* Na5Tm4Si4O16F [No. 82], at 300 K: r²SCAN median mean free path of heat carriers 21 nm, median group velocity of heat-carrying phonons 2.9 km s⁻¹, median phonon scattering time for heat-carrying modes 5.4 ps
* Mn4P6ON12 [No. 217], at 600 K: r²SCAN median mean free path of heat carriers 130 nm, median group velocity of heat-carrying phonons 4.1 km s⁻¹, median phonon scattering time for heat-carrying modes 23 ps
* green phase Y211, at 600 K: r²SCAN median mean free path of heat carriers 21 nm, median group velocity of heat-carrying phonons 2.9 km s⁻¹, median phonon scattering time for heat-carrying modes 6.0 ps
* Mn2V3O8 [C2/m], at 300 K: r²SCAN+U median mean free path of heat carriers 29 nm, median group velocity of heat-carrying phonons 3.9 km s⁻¹, median phonon scattering time for heat-carrying modes 6.4 ps
* Ba2AlTaO6 [Fm-3m], at 600 K: r²SCAN median mean free path of heat carriers 20 nm, median group velocity of heat-carrying phonons 3.3 km s⁻¹, median phonon scattering time for heat-carrying modes 5.3 ps
* cadmium manganese telluride Cd3Mn2Te5 [No. 119], at 300 K: r²SCAN+rVV10 median mean free path of heat carriers 130 nm, median group velocity of heat-carrying phonons 1.6 km s⁻¹, median phonon scattering time for heat-carrying modes 86 ps
* copper chromium hafnium sulfide CuCrHfS4 [No. 74], at 600 K: r²SCAN median mean free path of heat carriers 59 nm, median group velocity of heat-carrying phonons 2.5 km s⁻¹, median phonon scattering time for heat-carrying modes 22 ps
* calcium copper oxide CaCuO2 [No. 63], at 300 K: r²SCAN median mean free path of heat carriers 19 nm, median group velocity of heat-carrying phonons 3.9 km s⁻¹, median phonon scattering time for heat-carrying modes 4.9 ps
* AlB2-type TaB2 [P6/mmm], at 600 K: r²SCAN median mean free path of heat carriers 24 nm, median group velocity of heat-carrying phonons 2.7 km s⁻¹, median phonon scattering time for heat-carrying modes 11 ps
* ordered Ba0.5Sr0.5AgAs [No. 164], at 300 K: r²SCAN+rVV10 median mean free path of heat carriers 22 nm, median group velocity of heat-carrying phonons 2.0 km s⁻¹, median phonon scattering time for heat-carrying modes 12 ps
* magnesium gallium rhodium oxide MgGaRhO4 [No. 91], at 600 K: r²SCAN median mean free path of heat carriers 85 nm, median group velocity of heat-carrying phonons 3.9 km s⁻¹, median phonon scattering time for heat-carrying modes 18 ps
* Sr2Hf3S8 [C2/m], at 300 K: r²SCAN+rVV10 median mean free path of heat carriers 61 nm, median group velocity of heat-carrying phonons 2.2 km s⁻¹, median phonon scattering time for heat-carrying modes 26 ps
* α-Zn3(PO4)2 [C2/c], at 600 K: r²SCAN median mean free path of heat carriers 6.4 nm, median group velocity of heat-carrying phonons 2.1 km s⁻¹, median phonon scattering time for heat-carrying modes 2.8 ps
* MgAl2TeO6 [C2/c], at 600 K: r²SCAN median mean free path of heat carriers 24 nm, median group velocity of heat-carrying phonons 3.4 km s⁻¹, median phonon scattering time for heat-carrying modes 6.2 ps
* MgMnAsO6 [No. 163], at 300 K: r²SCAN+U median mean free path of heat carriers 24 nm, median group velocity of heat-carrying phonons 3.7 km s⁻¹, median phonon scattering time for heat-carrying modes 5.8 ps
* iron indium selenide (FeIn2Se4) [No. 121], at 600 K: r²SCAN+rVV10 median mean free path of heat carriers 32 nm, median group velocity of heat-carrying phonons 1.8 km s⁻¹, median phonon scattering time for heat-carrying modes 16 ps
* half-Heusler ScPdSb [F-43m], at 600 K: r²SCAN median mean free path of heat carriers 28 nm, median group velocity of heat-carrying phonons 2.4 km s⁻¹, median phonon scattering time for heat-carrying modes 10 ps
* Ga5P3Se3 [Pmm2], at 300 K: r²SCAN median mean free path of heat carriers 120 nm, median group velocity of heat-carrying phonons 2.3 km s⁻¹, median phonon scattering time for heat-carrying modes 49 ps
* SmZnPO [No. 166], at 600 K: r²SCAN median mean free path of heat carriers 34 nm, median group velocity of heat-carrying phonons 2.7 km s⁻¹, median phonon scattering time for heat-carrying modes 12 ps
* magnesium gallium oxide MgGa4O7 [No. 15], at 300 K: r²SCAN median mean free path of heat carriers 33 nm, median group velocity of heat-carrying phonons 2.8 km s⁻¹, median phonon scattering time for heat-carrying modes 11 ps
* tin molybdenum oxide SnMoO4 [No. 109], at 600 K: r²SCAN median mean free path of heat carriers 34 nm, median group velocity of heat-carrying phonons 3.7 km s⁻¹, median phonon scattering time for heat-carrying modes 8.3 ps
* Ba2OTe [No. 129], at 300 K: r²SCAN+rVV10 median mean free path of heat carriers 17 nm, median group velocity of heat-carrying phonons 1.8 km s⁻¹, median phonon scattering time for heat-carrying modes 10 ps
* digallium pentatelluride (Ga2Te5) [No. 12], at 300 K: r²SCAN+rVV10 median mean free path of heat carriers 24 nm, median group velocity of heat-carrying phonons 1.4 km s⁻¹, median phonon scattering time for heat-carrying modes 17 ps
* Ti3O3N2 [Cmcm], at 600 K: r²SCAN median mean free path of heat carriers 21 nm, median group velocity of heat-carrying phonons 4.3 km s⁻¹, median phonon scattering time for heat-carrying modes 3.7 ps
* CrW2Te2Se4 [No. 7], at 300 K: r²SCAN+rVV10 median mean free path of heat carriers 110 nm, median group velocity of heat-carrying phonons 2.4 km s⁻¹, median phonon scattering time for heat-carrying modes 41 ps
* Ba3Al10TiO20 [C2/m], at 300 K: r²SCAN median mean free path of heat carriers 60 nm, median group velocity of heat-carrying phonons 3.2 km s⁻¹, median phonon scattering time for heat-carrying modes 18 ps
* ZnCrN2 [Pna21], at 300 K: r²SCAN median mean free path of heat carriers 240 nm, median group velocity of heat-carrying phonons 3.3 km s⁻¹, median phonon scattering time for heat-carrying modes 63 ps
* boron nitride (BN) [No. 187], at 300 K: r²SCAN+rVV10 median mean free path of heat carriers 82 nm, median group velocity of heat-carrying phonons 11 km s⁻¹, median phonon scattering time for heat-carrying modes 6.8 ps
* ordered In0.25Al0.75Te [No. 186], at 300 K: r²SCAN+rVV10 median mean free path of heat carriers 72 nm, median group velocity of heat-carrying phonons 1.6 km s⁻¹, median phonon scattering time for heat-carrying modes 34 ps
* cesium platinum carbide Cs2PtC2 [No. 164], at 600 K: r²SCAN median mean free path of heat carriers 7.5 nm, median group velocity of heat-carrying phonons 5.7 km s⁻¹, median phonon scattering time for heat-carrying modes 1.3 ps
* vanadium dioxyfluoride (VO2F) [No. 9], at 300 K: r²SCAN median mean free path of heat carriers 6.3 nm, median group velocity of heat-carrying phonons 3.2 km s⁻¹, median phonon scattering time for heat-carrying modes 2.0 ps
* sodium strontium ruthenium oxide NaSr3RuO6 [No. 167], at 600 K: r²SCAN median mean free path of heat carriers 15 nm, median group velocity of heat-carrying phonons 3.1 km s⁻¹, median phonon scattering time for heat-carrying modes 3.9 ps